BN, recoiling B atom, h-BN structure, bonded to 3 N, 192-atom cell, 0 K, r2SCAN+rVV10 lattice parameters, PKA direction [1 -0.49 -0.51 -0.02] in four-index notation, 31° off-bond, 0.1 Å impact parameter on the B atom 2.5 Å ahead / r2SCAN molecular dynamics (remark: not checked against measurements; from the kinematics of one head-on collision with a free atom) / threshold Xe ion energy for any lasting displacement damage: 229 eV / minimum incident electron energy to transfer the threshold displacement energy (any surviving defect): 254 keV
Cu replacing Co at the coincident-site interface formed by Si-terminated CoSi₂(111) and Si-terminated 3C-SiC(111), substituting for Co 1.9 Å from the interface plane, one solute atom per 1.10 nm², matched at 9:13 surface cells, rotated by 13.9°, SiC strained by 1.5% and 1.5% / r2SCAN (remark: not checked against measurements; an idealized interface, with no sites tried inside the SiC) / segregation energy relative to a substitutional site in bulk CoSi₂ (negative = favorable segregation): -0.28 eV
cassiterite (SnO₂), V_Sn center, net magnetization 1 μB (q = -3), 0 μB (q = -4) / r2SCAN (remark: an unsure charge correction; such energies were too low in their lab check) / Franck-Condon photoionization energy for electron release from charge -4: 0.56 eV / vertical emission energy for radiative hole capture at charge state -4: 1.22 eV
second transition state in the aqueous cleavage of the Si-O bond of Si(OH)3-OB(OH)3⁻ (a cluster model of borosilicate glass) by OH⁻ with N(CH3)4⁺, 3 further explicit waters, etchant at 1 mol/L, its parts already together, associative path; at this point: Si-O breaks and H transfer / ωB97M-V/SMD//B3LYP-D4 / Wiberg index of the scissile Si–O bond to the leaving group: 0.43 / IAO net charge q(Si) of the central atom: 1.84 e / partial charge on the leaving oxygen from intrinsic atomic orbital analysis: -0.81 e
Si(110) with adsorbed H covering the rest of the surface, band of the rock of BH2 bonded to Ge (mixed with the bend of SiH bonded to Ge and two Si; one mode per cell) at the reacting site after the step BH3(g) → BH2* + H* (at two bonded surface atoms (bare Ge and bare Ge)), cell area 1.3 nm² / r2SCAN+rVV10 (remark: not checked against measurements; the product may have lower forms) / infrared intensity per cell for polarization perpendicular to the surface: 0.3 km/mol
α-Al₂O₃(11̄02) after fluorination, carrying 8.2 terminal and 8.2 bridging F atoms per nm², surface F atom (bonded to 2 Al; 1.4 Å below the adsorbate-free surface's top heavy atom) beside reacted HfCl4 (split into Cl3Hf (on F) and Cl (on Al)), coverage = 0.82/nm2 / HSE06 ΔSCF on r2SCAN+rVV10 geometries (remark: its lab check passed, but had no case like this; the surface is metastable, as it has a lower form; other products may be lower) / F 1s core ionization energy (relative to the vacuum level of the surface with no adsorbate, calibrated using one experimental peak): 695.29 eV
F-terminated m-ZrO₂(1̄11) (18.0 F nm⁻²), ligand transfer F* + AlCl2(CH3) → Cl* + AlFCl(CH3), which hands Cl to a top Zr atom (originally bonded to 5 F and 3 O), 1.33 nm² surface cell / RPBE//r2SCAN+rVV10 (remark: not checked against measurements; the starting site has a lower form; the surface is metastable, as it has a lower form) / energy of the most strongly bound state found relative to the separated reactants: -0.19 eV / ΔE_reaction, most strongly bound state found to noninteracting products: 0.51 eV
hexagonal TaB₂ [P6/mmm, No. 191], C trapped at a vacancy of B, carbon with 3 B in its first coordination shell / r2SCAN (remark: the real crystal is probably full of vacancies, unlike this ideal one) / energy quantum of the softest of the three localised carbon vibrations with the host held fixed: 40 meV / ħω_2 of C in the frozen host (ω_1 ≤ ω_2 ≤ ω_3): 69 meV / highest of the three localised-mode energies of carbon (frozen host): 69 meV
Al(CH₃)₂ adsorbed on the CH₃O-precovered Al-terminated Al₃Ta(110) surface (8.6 CH₃O/nm²), surface cell area 1.4 nm² / r2SCAN+rVV10//rev-vdW-DF2 (remark: the same calculation in rev-vdW-DF2 missed its lab check on clean surfaces; the surface itself rearranges; the layer rearranges into a higher form than its reference, and a lower one may exist; an adsorbed state may be short-lived; the layer has a lower arrangement that the search missed) / formation energy E_f with respect to solid aluminum and gaseous CH₄ and H₂: 1.15 eV
bond scission in CH₃CNCH₂* to give CH₃CN* and CH₂* on NiSi(010) with a mixed Ni–Si termination (axis convention b < a < c) / harmonic transition-state theory on rev-vdW-DF2 (remark: this method missed its lab check on barriers) / log10 of the rate constant of the forward reaction in s⁻¹ at 200 °C: 2.6 / log10 of the rate constant of the forward reaction in s⁻¹ at 300 °C: 4.7 / log10 of the rate constant of the forward reaction in s⁻¹ at 400 °C: 6.1 / 300 °C reverse rate constant per site at unit coverages, log10(k/s⁻¹): -0.6
Co(0001) clean surface, reaction F* + SiF3* → SiF4 (ligand's removal by a reducing agent's fragment; following SiF4 → SiF3* + F*; the grafted Si is bonded to one Co of the surface), 0.84 nm² surface cell / rev-vdW-DF2//r2SCAN+rVV10 (remark: not checked against measurements; includes a rearrangement after desorption) / energy of desorption of the gaseous product: -0.59 eV
O vacancy with added F near the amorphous HfO₂/amorphous In₂O₃ interface, in the amorphous In₂O₃, 6.5 Å away from interface 1 / r2SCAN (remark: one site in one model; a lower structure may be missing; not checked against measurements) / binding energy (positive if bound) relative to interstitial F 5.8 Å into the amorphous In₂O₃, Fermi level at the VBM of amorphous In₂O₃: 1.97 eV
m-HfO₂, Nb_Hf center, charge 0, spin 1/2, about C1 symmetry, nucleus: Nb with 7 O at 2.00 to 2.26 Å, part of the defect and with the most spin / HSE06 (remark: transition-metal guests' couplings missed their lab check; the orbital term is left out, and may be large) / anisotropic hyperfine constant b of ⁹³Nb (A∥ = a + 2b): 112 MHz
SiHCl₃* → SiCl₃* + H* on the Si-terminated TaSi₂(101̄2) surface with 7.9 CH₃O/nm² preadsorbed, surface cell area 1.53 nm² / harmonic transition-state theory on r2SCAN+rVV10//rev-vdW-DF2 (remark: the same calculation in rev-vdW-DF2 missed its lab check on clean surfaces' barriers; the surface itself rearranges; the layer rearranges into a lower form than its reference; an adsorbed state may be short-lived; the layer has a lower arrangement that the search missed; counts from the reactant's rearranged layer; the search may have missed a lower arrangement of the layer; may include a further rebuilding of the surface; the barrier may be too low, as DFT didn't follow the whole path; may be too fast, as any rise to the separated fragments isn't counted) / log10 of the rate constant of the forward reaction in s⁻¹ at 200 °C: 6.9 / log10 of the rate constant of the forward reaction in s⁻¹ at 300 °C: 8.0 / log10 of the rate constant of the forward reaction in s⁻¹ at 400 °C: 8.7
manganese interstitial in hydrogenated SiCN glass, 39 at.% hydrogen, mean of per-cell minimum-energy sites / HSE06 on r2SCAN geometries (remark: not checked against measurements; the glass is a bond-switching model) / (2+/0) level relative to the valence band maximum: 1.67 eV
cubic GaAs [F4̄3m, No. 216], Ti on Ga's site at the As core of the 30° Shockley partial, Burgers vector 1/6⟨112⟩, line along ⟨110⟩, glide plane (111), core structure: glide set, with its core atoms paired along the line, one defect per 16.0 Å of line / HSE06 on r2SCAN geometries (remark: the same calculation in r2SCAN missed its lab check in Si; includes the potential of a charged line, which depends on the cell) / segregation energy to the dislocation with E_F at VBM + 0.12 eV, sign chosen so that positive means attraction: 0.26 eV / segregation energy to the dislocation with E_F at VBM + 0.93 eV, sign chosen so that positive means attraction: 0.95 eV
reaction Ir(CH2CHCHCH2)(Cp)* → Ir(CH2CHCHCH2)* + (Cp)* on Ir(111) precovered with 7.4 O per nm², surface cell area 1.61 nm² / harmonic transition-state theory on RPBE//rev-vdW-DF2 (remark: any barrier to entering the layer is left out; DFT didn't follow the whole path; may be too fast, as any rise to the separated fragments isn't counted) / log10 of the probability of reaction per impinging gas molecule at 300 °C, provided the layer does not block it: -22.1
interstitially incorporated W in amorphous HfO₂, q = +2, midgap Fermi level, mean over the most stable site in each supercell / PBEsol on r2SCAN geometries (remark: not checked against measurements; a learned potential made the glass; this method may prefer other sites) / E_sol (ref. bulk W): 2.44 eV / solution energy relative to a free W atom: -6.70 eV
SiH₃N(CH₃)₂* → N(CH₃)₂* + SiH₃* on Si-precovered (14.4 nm⁻²) Ru/Si-terminated CsCl-type RuSi(110), surface cell area 0.97 nm² / optB88-vdW//rev-vdW-DF2 (remark: the same calculation in rev-vdW-DF2 missed its lab check on clean surfaces' barriers; the surface itself rearranges) / reverse E_a relative to isolated adsorbed products: 0.93 eV
antipolar Pbca Hf₀.₅Zr₀.₅O₂ (211) slab in vacuum (5 cation layers), indices for lattice parameters 10.0, 5.2 and 5.1 Å, cation planes alternately Hf and Zr, ε_biaxial = -1.5%, pristine surfaces / PBEsol on r2SCAN+rVV10 geometries (remark: not checked against measurements) / surface energy per unit area (mean of both faces, relative to the equally strained crystal): 1.17 J m-2 / energy difference ΔE relative to the undeformed monoclinic (P21/c) bulk crystal: 376.0 meV per cation / total energy of the uncleaved crystal at matching strain relative to that of undeformed monoclinic bulk (space group P21/c): 57.6 meV per cation / absolute vacuum-level difference between the two surfaces: 0.05 eV
antiparallel bilayer of CdI2-type ZnBr2 on GaSe with its upper layer shifted 1/6 of the cell's long diagonal from AbbA AcB stacking, letters read from the bottom, capitals for anions, all layers strained to one lattice, AbbA BaC stacking at 1/3 / r2SCAN+rVV10 (remark: not checked against measurements) / total energy relative to the AbbA BaC-stacked bilayer: 36.39 meV per unit cell / d_int (distance between the layers' facing atomic planes): 3.649 Å / electrostatic potential step Δφ across the slab (vacuum above minus below): 46.4 mV
Ag-doped tetragonal (P42/nmc) HfO₂ with Ag on 6.25% of cation sites and compensating vacancies on 4.69% of O sites, zero external stress, random alloy modelled by one Hf₃₀Ag₂O₆₁ SQS / r2SCAN (remark: the same calculation in r2SCAN+rVV10 missed its lab check; the tetragonal cell is distorted, and is tetragonal only on average) / mean static dielectric constant at fixed strain: 30.2 / smallest principal component of the clamped static dielectric tensor: 22.7 / intermediate principal value of the clamped static dielectric tensor: 26.2 / largest principal static dielectric constant at fixed strain: 41.7
zinc-blende GaSb [F-43m], interstitial H, charge +1, C3v symmetry / PBEsol at r2SCAN's lattice / bond length r(H–Sb) at the defect centre (64-site cell, one-point Brillouin-zone sampling): 1.791 Å
a single Pt adatom at a close-packed step of Nb(110) / PBEsol (remark: the same calculation in r2SCAN+rVV10 missed its lab check on barriers) / E_a for hopping on the upper terrace: 0.561 eV / hopping activation energy along the base of the step: 0.556 eV / barrier for adatom descent by rolling over the step edge, from the upper-edge site: 1.098 eV / Ehrlich–Schwöbel barrier via hopping (saddle-point energy at the step minus that on the terrace): 0.674 eV / step-down diffusion barrier via atomic exchange, relative to the upper-edge site: 0.592 eV / Ehrlich–Schwoebel barrier for exchange (step-descent saddle energy minus terrace saddle energy): 0.168 eV